1. Pd4PtTa2 (space group C2/m, monoclinic), (100) surface plane, 13.3 Å film: DFT (LDA) (remark: doubtful: it includes the strain energy of another functional's geometry) γ_surf 2.69 J/m2
2. AgAuLaPd (space group R3m, rhombohedral), (11-20) surface plane, 6.9 Å film: DFT-PBEsol γ_surf 1.10 J/m2
3. Ag5Au6Ge (space group Immm, orthorhombic), (001) surface plane, 6.1 Å film: DFT-HSE06 (remark: doubtful: it includes the strain energy of another functional's geometry) γ_surf 0.93 J/m2
4. Au2MgSc3 (space group P4/mmm, tetragonal), (110) surface plane, 9.7 Å film: HISS (remark: doubtful: it includes the strain energy of another functional's geometry) γ_surf 1.21 J/m2
5. TiMo2 (space group P-3m1), (10-11) surface, 8.9 Å film: DFT (LDA) (remark: doubtful: it includes the strain energy of another functional's geometry) γ_surf 2.98 J/m2
6. Ni2Si (space group P-62m, hexagonal), (10-10) surface plane, 5.5 Å film: DFT-PBEsol γ_surf 2.38 J/m2
7. Co3Cu (space group P4/mmm, tetragonal), (110) surface plane, 5.2 Å film: DFT-HSE06 (remark: doubtful: it includes the strain energy of another functional's geometry) γ_surf 1.60 J/m2
8. Au2LaZn2 (space group I4/mmm, tetragonal), (100) surface plane, 4.1 Å film: PET-MAD-S 1.6 (machine-learned potential) γ_surf 1.11 J/m2
9. F6InZn (space group R-3, rhombohedral), (11-20) surface plane, 5.3 Å film: DFT-PBEsol γ_surf 0.38 J/m2
10. AsNiSb (space group Pmn2_1, orthorhombic), (100) surface plane, 9.3 Å film: DFT-r2SCAN γ_surf 1.02 J/m2
11. S4SnY5 (space group I4/m, tetragonal), (100) surface plane, 13.3 Å film: DFT-HSE06 (remark: doubtful: it includes the strain energy of another functional's geometry) γ_surf 0.79 J/m2
12. Au2CuTa (space group P4mm, tetragonal), (110) surface plane, 8.1 Å film: DFT-PBEsol γ_surf 1.82 J/m2